DFT results

Compound	Symmetry	Case	Method	Remark	Result
nickel monoaluminide	Pm-3m, cubic	interstitial S	LAK + defect scattering theory	not checked against measurements	dρ_0/dc (c → 0) 14.2 μΩ cm per at.%
NbOsTe4	Pmn2_1, orthorhombic	r²SCAN geometry, a < b < c setting	r2SCAN	without dispersion, so weakly bound layers or chains may lie too far apart	ballistic conductance per unit area across the (111) plane 0.190 ×10¹⁵ S/m²